IrSbSe4 [C2/m], (100) surface, ending in Se over Se and IrSb, from the bulk band edges | hybrid DFT (HSE06) | electron affinity (EA) 4.68 eV
triclinic Cs$_4$MnAs$_2$S$_8$ (-111) surface [P-1], outermost layer S, subsurface 2 Cs, from the bulk band edges | hybrid DFT (HSE06) | electron affinity (EA) 2.14 eV
orthorhombic Na$_2$W$_2$O$_7$ (010) surface [Cmc2$_1$], outermost layer Na, subsurface O, from the bulk band edges | hybrid DFT (HSE06) | electron affinity (EA) 3.89 eV
wurtzite ZnS (10-10) surface, outermost layer ZnS, subsurface ZnS, from the bulk band edges | DFT (r2SCAN) | electron affinity (EA) 3.56 eV [measured: ZnS (phase not stated): electron affinity = 3.9 eV (300 K)]
orthorhombic Cu$_2$MgSiSe$_2$S$_2$ (113) surface [Fmm2], outermost layer Se, subsurface Si, from the bulk band edges | DFT (r2SCAN) | electron affinity (EA) 3.75 eV
monoclinic CaCrF$_5$ (11-2) surface [C2/c], outermost layer F, subsurface F, F and Ca$_2$Cr$_2$F$_4$, from the bulk band edges | r2SCAN+U | electron affinity (EA) 3.99 eV
CuCdVO4 [Cmcm], (100) surface, ending in O over CuCdVO2, from the bulk band edges | DFT (r2SCAN) | electron affinity (EA) 3.85 eV
triclinic Sr$_2$BiV$_3$O$_{11}$ (001) surface [P-1], outermost layer O, subsurface O and SrBiO, from the bulk band edges | DFT (r2SCAN) | electron affinity (EA) 3.42 eV
orthorhombic Al$_2$Mo$_3$O$_{12}$ (100) surface, outermost layer O, subsurface O and MoO, from the bulk band edges | hybrid DFT (HSE06) | electron affinity (EA) 4.28 eV
monoclinic Dy$_2$O$_3$ (100) surface, outermost layer DyO, subsurface O, from the bulk band edges | hybrid DFT (HSE06) (remark: 4f levels left out) | electron affinity (EA) -0.26 eV
BaAg2GeSeS3 [P1], (1-11) surface, ending in SeS over BaAg2Ge, from the bulk band edges | hybrid DFT (HSE06) | electron affinity (EA) 3.65 eV
C24H32CuN4O6 [P-1], (011) surface, ending in 2 H (out of C2H3) over O, H (out of 3 H), 2 H (out of 3 H), 2 H, C, N, C2H (out of C2H3) and 2 C, from the bulk band edges | hybrid DFT (HSE06) | electron affinity (EA) 1.68 eV